First-principles data

| compound | system | theory | remark | Hirshfeld atomic spin moment, Re [μ_B] | M_tot [μ_B] |
|---|---|---|---|---|---|
| single Re atom on freestanding 1T-HfS2 monolayer with two S vacancies at nearest sites on opposite faces | at the top of the penetration barrier | r2SCAN+rVV10 | the spin state depends on the k-mesh | 0.68 | 1 |